Zr2ZnN (space group Cmcm)
functional: r2SCAN+SOC
D(E) averaged from about 0.2 eV below to about 0.2 eV above E_F: 0.449 states/eV per atom

MgBeSe2 (space group Cm), neutral missing selenium atom (v_Se) (next to 2 Be), 48-atom cell
functional: r²SCAN
calculated widest DOS gap near the Fermi level E_F: 2.188 eV
calculated electronic gap between occupied and empty levels: 2.188 eV

ordered Ba0.2Ca0.8Te (space group C2/m), (110) face, 8.6 Å film
functional: r²SCAN
electron affinity χ: 2.72 eV

PdSn (space group P63/mmc)
functional: HSE
remark: doubtful: it includes the strain energy of another functional's geometry
ΔH_f: -0.63 eV/atom